Computed values

1. In5N2PAs2 [Cm]: SevenNet-l3i5 (machine-learned potential) heat of formation 0.01 eV per atom
2. BaAsBS4 [C2/m]: SevenNet-0 (machine-learned potential) heat of formation -0.91 eV per atom